{"compound": "isolated Cd⁰–Pt⁰ atom pair", "system": "spin treatment: unrestricted, state: lowest found", "method": "scalar-relativistic r2SCAN", "2M_S at R = 1.6 Å": 0.00, "2M_S at R = 1.8 Å": 0.00, "2M_S at R = 2 Å": 0.00, "2M_S at R = 2.2 Å": 0.00}
{"compound": "AlHMe2 adsorbed on α-cristobalite SiO2(101) with 4.9 single silanols per nm²", "system": "coverage 0.61 per nm², intact", "method": "rev-vdW-DF2//r2SCAN+rVV10", "remark": "the same calculation in r2SCAN+rVV10 missed its lab check; counts from the monomer, though the vapour can be largely dimers", "energy of adsorption, negative when adsorption is favorable [eV]": -1.19}
{"compound": "gas-phase dissociative ionization e⁻ + ZnMeF → ZnMe + F⁺ + 2 e⁻", "method": "PBE0-D3(BJ)//ωB97X-D3(BJ)", "remark": "not checked against measurements", "minimum energy thermochemically required for the reaction at 0 K [eV]": 22.79}
{"compound": "bare Cu(111)", "system": "reaction HfI4 → HfI3* + I* at a full inhibitor layer of 3-hexyne (bound by hexyne → C6H9* + ½ H2; 2.7 per nm²), less one molecule per cell,, 1.48 nm² cell, gas at 10 Pa", "method": "transition-state theory on r2SCAN+rVV10", "remark": "not checked against measurements; the inhibitors move aside, over an unknown barrier; with estimated vibrations", "Arrhenius activation energy for reaction from the adsorbed state (250 °C) [eV]": 0.13, "log10 of the attempt frequency for reaction from the adsorbed state in s⁻¹ at 250 °C": 13.1, "decadic logarithm of the rate coefficient in s⁻¹ for reaction out of the adsorbed state at 250 °C": 11.9, "log10 of the back-reaction rate constant in s⁻¹ at 250 °C": 7.8, "log10 of the reactive uptake coefficient at 250 °C": 0.0}
{"compound": "precursor complex for gas-phase conversion of C₆H₅NH₂ and Si(OCH₃)(OSiH₃)₃ into CH₃OH and Si(OSiH₃)₃(NHC₆H₅)", "system": "singlet; second reactant: a molecular model of a methoxy group; surface modeled: silica", "method": "PW6B95-D3(BJ)//ωB97X-D3(BJ)", "remark": "not checked against measurements", "relative enthalpy at 298 K (vs. separated reactants) [kJ/mol]": -33.6}
{"compound": "a-InGaZnO (In:Ga:Zn = 3:1:1)", "system": "O atom (neighbours Ga at 1.83 Å (which has 4 O), Zn at 1.86 Å (4 O), In at 2.04 Å (5 O); 3.11 Å from the defect) at an O vacancy (charge 0; the missing O was bonded to 1 In and 3 Zn; nearest metals In at 1.2 Å, Zn at 2.0 Å, Zn at 2.4 Å, Zn at 2.8 Å and Zn at 3.3 Å)", "method": "HSE06 on r2SCAN geometries", "remark": "such values missed their lab check; a learned potential made the glass", "¹⁷O quadrupolar coupling constant C_Q [MHz]": 5.33, "quadrupolar asymmetry": 0.27}
{"compound": "single H adatom on a freestanding 1T-SnS₂ monolayer", "method": "rev-vdW-DF2", "remark": "not checked against measurements", "binding energy of the free neutral atom to the sheet (positive if bound) [eV]": 1.80}
{"compound": "vapor-phase elimination of atomic Br from SnHBr₃ to give SnHBr₂", "method": "CCSD(T)//ωB97X-D3(BJ)", "remark": "not checked against measurements", "bond dissociation energy at 0 K [eV]": 3.16}
{"compound": "reaction of HBr with In(OH)₂(H₂O)–OIn(OH)₂(H₂O) (model compound for In₂O₃) that cleaves the In–O linkage in aqueous solution", "system": "extra explicit H2O: 3, etchant: 1 mol/L, preassociated, pathway: metal binds incoming ligand first", "method": "PBE0-D3(BJ)/SMD//B3LYP-D4", "remark": "this method missed its lab check; includes the metal's uptake of water; the metal may hold too few waters; forms with a further bridge, which can be much lower, were left out", "Gibbs free energy of association of the separated reactants into the reactant complex at 25 °C [kJ/mol]": -76.6, "Gibbs free energy of the first transition state (In-Br bond formation) relative to the separated reactants at 25 °C [kJ/mol]": -67.9, "Gibbs energy at 25 °C of the second transition state, where the indium–oxygen bond breaks, referenced to infinitely separated reactants [kJ/mol]": -77.9, "free energy of the product complex with respect to the isolated reactants at 25 °C [kJ/mol]": -86.8}
{"compound": "CH₃C(O)₂CHC(CH₃)O adsorbate on Ru(0001)", "method": "r2SCAN+rVV10//rev-vdW-DF2", "remark": "the same calculation in rev-vdW-DF2 missed its lab check", "formation energy referenced to gas-phase CH₄, H₂O and H₂ [eV]": 4.42}
{"compound": "O vacancy with added 2 H near the interface of HfO2/SiO2 on Si0.75Ge0.25(001) strained to Si", "system": "in amorphous SiO₂, 0.1 Å from interface 1, where SiO₂ meets the top (001) surface of Si₀.₇₅Ge₀.₂₅", "method": "HISS", "remark": "one site in one model; one charge is only metastable; the passivant doesn't stay bonded at the defect; its depth differs with its charge; the same calculation in HSE06 missed its lab check", "ε(+2/0) − E_VBM, Si₀.₇₅Ge₀.₂₅ [eV]": -1.16}
{"compound": "OH⁻ + BCl(OH) fragmentation channel in DEA to gaseous BCl(OH)₂", "method": "ωB97M-V//ωB97X-D3(BJ)", "remark": "not checked against measurements", "minimum energy thermochemically required for the reaction at 0 K [eV]": 4.64}
{"compound": "C substituting for Si at the coincidence interface of tetragonal MoSi2(110) with Si-terminated 3C-SiC(111)", "system": "substituting for Si 0.2 Å from the interface plane, one solute atom per 0.71 nm², matched at 4:9 surface cells, rotated by 0.1°, SiC strained by -2% and -2.3%", "method": "r2SCAN meta-GGA", "remark": "not checked against measurements; an idealized interface, with no sites tried inside the SiC; a lower, rearranged form isn't counted; the solute relaxes over 1 Å off that site", "ΔE_seg from a substitutional site in bulk MoSi₂ (negative = attractive) [eV]": -0.97}
{"compound": "reaction SiClCH₃* → CH₃* + SiCl* on Si-terminated IrSi(011) (axes b < a < c)", "method": "r2SCAN+rVV10//rev-vdW-DF2", "remark": "the same calculation in rev-vdW-DF2 missed its lab check", "transition-state energy relative to the adsorbed reactant [eV]": 0.97}
{"compound": "polar orthorhombic (Pca21) Hf0.5Zr0.5O2 with Lu on 3.12% of the cation sites and Ta on 3.12% of the cation sites", "system": "stress-free, one quasi-random Hf15Zr15LuTaO64 cell, lowest unconstrained path found for polarization reversal in 32 formula units", "method": "DFT-LDA", "remark": "not checked against measurements", "activation barrier for ferroelectric switching [meV per formula unit]": 46.6}
{"compound": "H-covered Si(001)-(2×1) with unrebonded SB step edges, apart from the reacting sites", "system": "reaction B2H6(g) → BH3* + BH3(g) (dissociative adsorption) at two neighbouring atoms of a step's edge (bare Si and bare Si), surface supercell of 4.73 nm²", "method": "HSE06-D3(BJ)//r2SCAN+rVV10", "remark": "r2SCAN+rVV10 missed its lab check on barriers; a spin crossing wasn't calculated; no saddle was found", "activation barrier from the adsorbed state [eV]": 1.33, "max(Ej − Ei) over all states i and later states j of the reaction path, including the desorbed state [eV]": 1.33}
{"compound": "free-standing (011) slab of polar orthorhombic (Pca21) ZrO₂ with 6 cation layers", "system": "polar axis [001], adsorbed species: OH⁻ (positive face) and H⁺ (negative face), 1 each per 38 Å²", "method": "HSE06 on r2SCAN+rVV10 geometries", "remark": "not checked against measurements", "surface energy σ (mean of both faces, relative to the crystal and free H2O at 0 K) [J m⁻²]": 1.05, "relative energy (references: bulk monoclinic P21/c and free H₂O, 0 K) [meV per cation]": 475.9, "parent bulk phase energy with the monoclinic (P21/c) bulk set to zero [meV per cation]": 62.7}
{"compound": "surface reaction TaH* + H* → Ta* + H₂* on the Si-terminated TaSi₂(101̄2) surface", "method": "harmonic transition-state theory on RPBE//rev-vdW-DF2", "common logarithm of the rate constant of the back reaction in s⁻¹ per site, at 300 °C and unit coverages": 5.7}
{"compound": "fluorosilicate glass (SiOF) with 7% F (modelled as Si36F8O68)", "system": "reaction Si-O + HF → Si-F + H-O of one molecule with one Si-O bond, at one 1.62 Å bond picked as typical, with the attacked Si bonded to 4 O, and the leaving O to 2 Si at an angle of 150° to the bond", "method": "rev-vdW-DF2 on r2SCAN+rVV10 geometries", "remark": "barely checked against measurements; the glass is a bond-switching model; probably about 0.2 eV too low, to judge by coupled cluster on molecules", "TS energy (relative to the isolated molecule and bare glass) [eV]": 1.06, "activation energy Ea from the lowest-energy pre-reaction state at the bond [eV]": 1.28}
{"compound": "Ge (germanium)", "space_group": "Fd3̄m, No. 227", "system": "Frank partial bounding an intrinsic stacking fault, b = 1/3⟨111⟩, line direction ⟨110⟩, stacking fault on (111), lowest-energy core structure found, dislocation dipole array with core separation 16 Å", "method": "HSE06 on r2SCAN geometries", "remark": "not checked against measurements; the cell has little or no gap, so it may not be converged; a split core, whose energy depends on the cell; an electronic state is unsure", "E_core + Eel + ESF per unit length of dislocation [eV/Å]": 0.875}
{"compound": "4H-silicon carbide", "space_group": "P6₃mc, No. 186", "system": "Mo_{C} center, 4H structure, Mo relaxed to an interstitial-like position next to the vacant hexagonal carbon site, defect charge +2, 1×10²⁰ defects per cm³, excluding scattering by free carriers, mean over crystal directions", "method": "HSE06 (partly with r2SCAN force constants) + T-matrix and Boltzmann transport", "remark": "the same calculation in r2SCAN missed its lab check on dopants that give free carriers; the defect's scattering is probably a little low; from a small supercell, whose images affect the defect strongly", "lattice contribution to thermal conductivity at 300 K including boundary scattering with Lb = 20 nm [W m-1 K-1]": 20.7, "lattice contribution to thermal conductivity at 300 K including boundary scattering with Lb = 100 nm [W m-1 K-1]": 36.9, "lattice contribution to thermal conductivity at 300 K including boundary scattering with Lb = 1000 nm [W m-1 K-1]": 56.5}
{"compound": "unsupported 6-cation-layer Hf₀.₅Zr₀.₅O₂ (100) slab cleaved from the monoclinic P21/c phase", "system": "alternate-plane Hf/Zr ordering, ε_biaxial = +3%, bare surfaces", "method": "r2SCAN+rVV10", "remark": "not checked against measurements", "surface energy σ (mean of both faces, relative to the equally strained crystal) [J m⁻²]": 1.94, "ΔE vs. unstrained bulk m-phase (P21/c) [meV per cation]": 660.7, "bulk energy difference ΔE (equally strained parent crystal minus unstrained monoclinic P21/c) [meV per cation]": 74.4, "abs. face-to-face vacuum-level offset [eV]": 0.00}
{"compound": "vacancy-compensated Sc-doped Pca2₁ Hf₀.₅Zr₀.₅O₂, Sc on 6.25% of cation sites and vacancies on 1.56% of O sites", "system": "(001) film, -3% biaxial strain, Hf₁₅Zr₁₅Sc₂O₆₃ SQS cell, homogeneous polarization switching via the tetragonal phase", "method": "HSE06 on r2SCAN+rVV10 geometries", "computed band gap (at the transition state) [eV]": 5.47}
{"compound": "Pt (platinum)", "space_group": "Fm3̄m, No. 225", "system": "Co substituting for Pt at the unstable stacking fault for 1/6[112̄] slip on (111)", "method": "r2SCAN meta-GGA", "remark": "this method probably overstates the magnetism", "m_Co at the fault-plane nearest site [μB]": 2.34, "magnetic moment of Co far from the fault [μB]": 2.31}
{"compound": "a-InGaZnO (In:Ga:Zn = 10:1:1)", "system": "10 O atoms (those within 4 Å of the defect) at interstitial H (charge -1; as H on metal; nearest metals In at 1.9 Å, In at 2.0 Å, Ga at 2.8 Å, Ga at 3.0 Å and In at 3.1 Å)", "method": "r2SCAN meta-GGA", "remark": "not checked against measurements; a learned potential made the glass; usually not the lowest form at this charge; without the cell's charged background, about 0.2 eV higher per unit of positive charge", "mean O 1s ΔBE (initial state, same atoms, defective minus defect-free) [eV]": -0.15}
{"compound": "surface-bound SiH₄ on silicon-terminated C54-TiSi₂(111)", "method": "rev-vdW-DF2", "remark": "a pose with a barely broken bond is lower; some starts fell apart, so it may be short-lived", "intra-adsorbate Si–H bond length [angstrom]": 1.49}
{"compound": "amorphous Ga₂O₃", "system": "O atom (neighbours Ga at 1.87 Å (which has 3 O), Ga at 1.87 Å (4 O), Ga at 1.94 Å (5 O); 2.42 Å from the defect) at an O vacancy (charge 0; the missing O was bonded to 3 Ga; nearest metals Ga at 1.3 Å, Ga at 1.7 Å, Ga at 3.0 Å, Ga at 3.2 Å and Ga at 3.3 Å), smeared by 1 eV, energy axis anchored to the peak position measured for ZnO", "method": "r2SCAN with half a core hole", "remark": "such values missed their lab check; a learned potential made the glass; includes a lasting rearrangement of the glass", "onset energy of the oxygen K-edge NEXAFS spectrum at the 0.25 Mb level [eV]": 532.71, "absorption-weighted mean photon energy ⟨E⟩ at the O K edge from 528 to 548 eV [eV]": 539.24, "energy position of peak 1 of 4 in the O K-edge X-ray absorption near-edge structure [eV]": 535.2, "energy position of oxygen K-edge XANES peak 2 of 4 [eV]": 536.9, "E_peak (O K-edge absorption, peak 3 of 4) [eV]": 539.3, "O K-edge XANES peak energy (peak 4 of 4) [eV]": 543.6}
{"compound": "a-InGaZnO (In:Ga:Zn = 1:4:1)", "system": "Ga atom (neighbours O at 1.83, 1.86, 1.88 and 1.90 Å; nearest metal Zn at 2.84 Å; 4.01 Å from the defect) at an O vacancy (charge +1; the missing O was bonded to 3 Ga; nearest metals Ga at 1.6 Å, Ga at 1.8 Å, Ga at 2.4 Å, Ga at 3.6 Å and Ga at 3.7 Å)", "method": "HSE06 on r2SCAN geometries", "remark": "not checked against measurements; a learned potential made the glass; this method's Ga and In couplings were 30 to 70% too small in two measured radicals; the isotropic part lacks core polarization; this form is never the stable one in HSE06", "isotropic hyperfine coupling a_iso of gallium-69 [MHz]": 57.6, "principal ⁶⁹Ga hyperfine coupling constant of smallest magnitude [MHz]": 53.2, "⁶⁹Ga hyperfine principal value (intermediate in magnitude) [MHz]": 53.5, "largest-magnitude ⁶⁹Ga A-tensor principal component [MHz]": 66.0}
{"compound": "the aqueous cleavage of the Si-N bond of Si(NH2)2(OH)-NH2 (a cluster model of silicon nitride) by HF2⁻", "system": "3 further explicit waters, etchant at 1 mol/L, an alternative to the lowest path found, associative path", "method": "LC-ωPBE-D3(BJ)/SMD//B3LYP-D4", "remark": "this method missed its lab check; ωB97M-V's Si-N barriers are far below those from measured etch rates", "effective activation Gibbs energy at 25 °C (maximum rise above the lowest preceding minimum, reactants included) [kJ/mol]": 37.3}
{"compound": "zinc blende Ge₀.₅Si₀.₅", "system": "Zr_{Si} center, RTA at 300 K, ordered configuration, 1×10²⁰ cm⁻³ neutral defects, Zr displaced from the lattice site on relaxation", "method": "r2SCAN + T-matrix and Boltzmann transport", "remark": "this method missed its lab check; the real, disordered material conducts heat much less well", "50% accumulation frequency of the lattice thermal conductivity [THz]": 1.2, "Λph at 50% cumulative κph [nm]": 920}
{"compound": "pristine Mo(110)", "system": "reaction Mo(MeCp)(CO)2(NO) → O* + C8H7MoNO2* (Mo(MeCp)(CO)2(NO) = dicarbonyl(methylcyclopentadienyl)(nitrosyl)molybdenum) at a full inhibitor layer of bis(dimethylamino)dimethylsilane (bound by SiMe2(NMe2)2 → SiC6H17N2* + ½ H2; 2.0 per nm²), surface cell area 1.54 nm², p = 10 Pa", "method": "transition-state theory on rev-vdW-DF2//r2SCAN+rVV10", "remark": "not checked against measurements; from a constrained structure, not a true saddle; the inhibitors move aside, over an unknown barrier; the top may be a constrained point on the way into the layer; with estimated vibrations", "Arrhenius activation energy for reaction from the adsorbed state (250 °C) [eV]": 0.40, "decadic logarithm of the rate coefficient in s⁻¹ for reaction out of the adsorbed state at 250 °C": 8.2, "log10 of the reactive uptake coefficient at 250 °C": -5.0}
{"compound": "clean (112̄0) face of GaN", "system": "reaction GaCl3(g) → GaCl2* + Cl* (dissociative adsorption; GaCl2 goes to the Ga atom and Cl to the N atom) at two bonded surface atoms (bare Ga and bare N), surface supercell of 1.14 nm²", "method": "r2SCAN+rVV10", "zero-point energy correction to the adsorption energy before reaction [eV]": 0.04}